DFT results

compound & symmetry & system & method & average nearest-neighbor distance around Se (CN = 6) [angstrom] & average nearest-neighbor distance around S (CN = 6) [angstrom] \\
\hline
MgPb2SnSe2S2 & Cm & 1/1 superlattice & hybrid DFT (HSE06) & 2.980 & 2.900 \\